First-principles data

SCAN+rVV10 predicts that Pb substituting for Sn in Sc6AlSn (space group P4/mmm) (1 in 4) (remark: doubtful: it includes the strain energy of another functional's geometry) has an energy of substitution of 0.26 eV.

HSEsol gives the (100) surface of Zn2GaPN4 (space group I-4) (8.9 Å film) a calculated E_g (direct) of 1.816 eV.

LDA predicts that orthorhombic ordered Ga0.2Al0.8P0.2As0.8(100) (space group #44) (film 4.0 angstroms in thickness) has an ionization energy of 5.72 eV.

sX-LDA predicts that a (10-10) slab of Rb2NaRhBr6 (~13 Å thick, indexed on the ordered crystal's axes, outermost Rb replaced by Tl) has a calculated E_gap of 2.71 eV.

r2SCAN predicts that substitutional Si on the P site (Si_P) in monoclinic ordered InP0.4As0.6 (space group #5) (substitution level 1/6) has an energy of substitution of 1.87 eV.

HSE06+D3(BJ) predicts that a sheet of Sn4PtS5Se5 (space group Cm) (1 layer) (remark: doubtful) has an ionization energy of 6.53 eV.

MACE-MPA-0 (machine-learned potential) gives orthorhombic Zr8Fe3Pt (space group #21) an average volume per atom of 19.3 Å^3/atom.

r²SCAN+rVV10 gives trigonal CrMo3C2N2(11-20) (space group #156) (film 7.0 angstroms in thickness) (remark: doubtful: it includes the strain energy of another functional's geometry) a surface energy σ of 3.30 J/m².

LDA predicts that orthorhombic Pt3Ni(110) (space group #47) (film 6.6 angstroms in thickness) has a work function of 5.77 eV.

HLE16 gives orthorhombic ordered In0.5Ga0.5S0.5Se0.5 (space group #31) a ⟨ε_∞⟩ of 8.398 and an isotropically averaged refractive index n(λ → ∞) of 2.898.

M06-2X gives Pb substituting for Hg in β-HgS (space group F-43m) (3.7% Pb) a highest spin magnetic moment among all atomic sites of 0.054 μB.

PBEsol gives a neutral vacant Sr site (Va_Sr) (site 1 of 2) in tetragonal Sr2H2BrI (space group #99) (24-atom cell, chemical potentials of the pure elements) a defect formation energy of 7.34 eV.

HSE06 gives a (001) slab of SrIr4Ga2Ge4 (~9 Å thick, indexed on the ordered crystal's axes, outermost Ge replaced by Pb) a calculated E_gap of 0.00 eV.

PBEsol predicts that the (110) surface of MgTiZn2 (space group Fm-3m) (8.9 Å film) has a surface energy σ of 1.41 J/m².

SevenNet-l3i5 (machine-learned potential) gives monoclinic Hf3BSe3 (space group #11) an incompressibility of 80 GPa.

SevenNet-l3i5 (machine-learned potential) predicts that W3Ga (space group Pm-3n) has an average volume per atom of 15.9 Å^3/atom.